An isolated sheet of ZnPS3 (R-3, rhombohedral) (2-layer stack) was studied in SevenNet-l3i5+D3(BJ) (machine-learned potential), where its cleaving energy equals 0.3 J/m^2.
A sheet of InSb2Se (R3m) (1 layer) was studied in rVV10, where its cleaving energy equals 0.6 J/m^2.
An isolated sheet of NbCoTe2 (P3m1, trigonal) (1 layer thick) was studied in DFT-LDA, where its cleaving energy equals 0.3 J/m^2.
Within PET-OMat-S+D3(BJ) (machine-learned potential), an isolated sheet of aluminium thiophosphate (AlPS4) (C2/m, monoclinic) (3-layer stack) is found to have a cleaving energy of 0.3 J/m^2.
An isolated sheet of NbSn3S8 (C2/m, monoclinic) (1 layer thick) was studied in optB88-vdW, where its cleaving energy equals 0.4 J/m^2.
An isolated sheet of CaFAt (P4/nmm, tetragonal) (2-layer stack) was studied in r²SCAN+D4, where its cleaving energy equals 0.2 J/m^2.
Within rVV10, an isolated sheet of MgPb2I6 (C2/m, monoclinic) (1 layer thick) is found to have a cleaving energy of 0.2 J/m^2.
Within PET-MAD-S 1.6+D3(BJ) (machine-learned potential), an isolated sheet of Ga2Se5 (C2/m, monoclinic) (1 layer thick) is found to have a cleaving energy of 0.3 J/m^2.
Within rVV10, a sheet of Cu2ZrS3 (P21/m) (2 layers) (remark: doubtful: the cells may differ in a second way, such as a distortion that only some of them made, so their differences needn't come from the stated change) is found to have a cleaving energy of 0.4 J/m^2.
An isolated sheet of ordered Sr0.5Ca0.5I2 (P2/m, monoclinic) (2-layer stack) was studied in rVV10, where its cleaving energy equals 0.2 J/m^2.
A sheet of BiSbSeTe2 (R3m) (2 layers) was studied in PET-OMat-S+D3(BJ) (machine-learned potential), where its cleaving energy equals 0.4 J/m^2.
Within rev-vdW-DF2, an isolated sheet of tin(IV) oxide (SnO2) (P-3m1, trigonal) (2-layer stack) is found to have a cleaving energy of 0.3 J/m^2.
Within rVV10, a sheet of PtSSe (Pm) (1 layer) is found to have a cleaving energy of 0.5 J/m^2.
An isolated sheet of Pt3Se4Te2 (Cm, monoclinic) (2-layer stack) was studied in r²SCAN+D3(BJ)-ATM, where its cleaving energy equals 0.4 J/m^2.
Within r²SCAN+D3(BJ), a sheet of HgVO3 (P-1) (1 layer) is found to have a cleaving energy of 0.8 J/m^2.
An isolated sheet of uranium difluoride dioxide (UO2F2) (R-3m, rhombohedral) (4-layer stack) was studied in r²SCAN+rVV10+SOC, where its cleaving energy equals 0.2 J/m^2.
An isolated sheet of ZrPt2S2Se4 (Cm, monoclinic) (2-layer stack) was studied in rVV10, where its cleaving energy equals 0.5 J/m^2.
Within r²SCAN+D3(BJ), an isolated sheet of Sn2Mo2S5Se3 (Cm, monoclinic) (2-layer stack) is found to have a cleaving energy of 0.4 J/m^2.
An isolated sheet of B2S2O9 (C2, monoclinic) (3-layer stack) was studied in r²SCAN+D3(BJ), where its cleaving energy equals 0.2 J/m^2.
An isolated sheet of TiSn3S2Se6 (Cm, monoclinic) (2-layer stack) was studied in rVV10, where its cleaving energy equals 0.4 J/m^2.
Within r²SCAN+D3(BJ), an isolated sheet of alpha-anhydrous magnesium chloride (R-3m, rhombohedral) (1 layer thick) is found to have a cleaving energy of 0.2 J/m^2.
Within rVV10, a sheet of ScTe3 (Cmcm) (1 layer) (remark: doubtful) is found to have a cleaving energy of 0.4 J/m^2.
A sheet of CaMnCl4 (P2/m) (1 layer) was studied in rVV10, where its cleaving energy equals 0.2 J/m^2.
Within rVV10, an isolated sheet of silicon monotelluride (SiTe) (C2, monoclinic) (1 layer thick) is found to have a cleaving energy of 0.3 J/m^2.